Computed values

* InP, Si_In-v_P associate, +1 charge state, S = 1/2, symmetry close to Cs: DFT-HSE06 integrated spin density summed over all In sites 0.17 electrons, integrated spin density summed over all P sites 0.30 electrons, integrated spin density summed over all Si sites 0.52 electrons